DFT results

We ran r2SCAN+rVV10 on Ag$_3$Al$_5$Se$_9$ (P2$_1$/c, no. 14) and found that its density is 4.71 g cm⁻³, its energy relative to the most stable decomposition products is 25 meV atom⁻¹ and its cohesive energy is 3.86 eV per atom.
We ran DFT (r2SCAN) on Zn4GaAl7 (P3m1) and found that its logarithmic average phonon frequency ω$_{log}$ in r2SCAN is 16.9 meV, its clean-limit London penetration depth (r2SCAN) is 24 nm, its ξ$_{clean}$ (r²SCAN) is 820 nm, its superconducting gap variation over the Fermi surface (r2SCAN) is 27 % and its electron–phonon coupling constant times mean square phonon energy in r2SCAN is 281 meV².
We ran phonons alone in r2SCAN, at 300 K on Li$_2$Zr$_3$N$_4$ (R$\bar{3}$m, no. 166) (spin-orbit: if heavy) and found that its phonon-limited electrical resistivity at room temperature (r2SCAN, including any spin-orbit correction) is 88.09 micro-ohm cm and its electron MFP at room temperature (r²SCAN, incl. SOC correction if any) is 2.0 nm.
We ran DFT-PBEsol on the (112) facet of ScHfCu$_4$ (P4/mmm, no. 123) and found that its surface energy per unit area is 1.88 J/m2.